Computed values

Task: estimate the HSE06 on r²SCAN geometries result for an In atom (with a share of the trapped electrons; neighbours O at 2.07, 2.21, 2.34 and 2.47 Å; nearest metal In at 2.72 Å; 2.84 Å from the defect) at interstitial H (charge -1; as a hydroxyl; nearest metals Ga at 2.3 Å, Zn at 2.6 Å, Ga at 2.6 Å, In at 2.8 Å and In at 2.8 Å) in non-crystalline In–Ga–Zn oxide with [In]:[Ga]:[Zn] = 2:1:3 (remark: such values missed their lab check, which had only other elements; a learned potential made the glass; metals trap two of the electrons, and in HSE06 such forms are almost never as stable as charge +1; includes a lasting rearrangement of the glass; the sign means little, as η is near 1).
Answer: quadrupole coupling C_Q of ¹¹⁵In -343 MHz and field-gradient asymmetry η 0.93

Q: What does harmonic transition-state theory on RPBE//rev-vdW-DF2 give for CH3CH2OH* → CH3CH2O* + H* on acac-precovered Ir(111) (3.1 acac/nm²) (1.61 nm² cell, acac: acetylacetonate) (remark: the layer has a lower arrangement that the search missed; the layer rearranges into a lower form than its reference; the search may have missed a lower arrangement of the layer; the reactant is unbound in this method, so this means little)?
A: The log10 of the forward rate constant in s⁻¹ (200 °C) is 6.4, the log10 of the forward rate constant in s⁻¹ (300 °C) is 7.6 and the log10 of the forward rate constant in s⁻¹ (400 °C) is 8.5.

Task: estimate the LAK ΔSCF on r²SCAN geometries result for a Mo atom (bonded to 1 O at 2.19 Å, 9 Mo at 2.61 to 3.12 Å and 1 Y at 3.46 Å; bonded to the added Y; in the electrode's outer plane) at Y on Al's site (2.4 Å into the amorphous Al2O3 from the electrode's outer plane) in a stack of amorphous Al2O3 film with Mo(110) top and bottom electrodes and 6.2 × 10¹⁴ cm⁻² of extra oxygen (remark: atoms' shifts narrowly missed their lab check; one small model of the interface; the stack has a lower, rebuilt form).
Answer: core-level Mo 3d binding-energy shift (relative to the same atom without the defect) -0.10 eV

Task: estimate the r²SCAN on HSE06 geometries result for oxygen-site phosphorus (P_O) in bixbyite indium sesquioxide (charge +2, spin 1/2, about C1 symmetry, nucleus: O with 4 In at 2.13 to 2.24 Å, 3.55 Å from the atom with the most spin) (remark: this charge is never the stable one).
Answer: quadrupole coupling eQVzz/h of ¹⁷O 1.54 MHz and net spin on the atom (in its Voronoi cell) 0.036 electrons

Task: estimate the RPBE-D3//r²SCAN+rVV10 result for Ru(EtCp)2 adsorbed on amorphous Al2O3 with 7.2 F per nm² (molecular adsorption, coverage 0.45 nm⁻²) (remark: not checked against measurements; one small patch, and a learned potential made the glass; the surface is metastable, as it has a lower form).
Answer: adsorption energy (negative if bound) -1.22 eV

Task: estimate the r²SCAN+rVV10 result for the band of the bend of OH bonded to Si (mixed with the Si-O stretch of OH bonded to Si; motion of the slab's own bonds; 2 modes per cell) at the reacting site before the step O-H* + HfCp(NMe2)3 → O-Hf(C5H5)(NMe2)2* + HNMe2 on low-cristobalite SiO2(101) (single-silanol coverage: 4.9 nm⁻²) (1.6 nm² supercell) (remark: such values missed their lab check in r2SCAN+rVV10).
Answer: harmonic wavenumber (intensity-weighted mean) 984 cm-1

Q: What does harmonic transition-state theory on r²SCAN+rVV10//rev-vdW-DF2 give for the reaction Si3H8* → SiH3SiHSiH3* + H* on Si-terminated Mo3Si(110) precovered with 8.9 Cl per nm² (1.35 nm² cell) (remark: the same calculation in rev-vdW-DF2 missed its lab check on clean surfaces' barriers; the layer rearranges into a higher form than its reference, and a lower one may exist; the saddle has no imaginary mode on a rigid slab; the barrier may be too low, as DFT didn't follow the whole path; the saddle is mainly another motion than the bond's breaking)?
A: The log10 of the backward rate constant in s⁻¹ (300 °C, per site at unit coverages) is -5.6.

Q: What does binary-encounter-Bethe (BEB) theory on Hartree-Fock orbitals with an ωB97M-V threshold give for gaseous PMe2(OSiMe3) (name: dimethyl(trimethylsiloxy)phosphine) (remark: this method missed its lab check)?
A: The peak total electron-impact ionization cross section is 22.1 Å².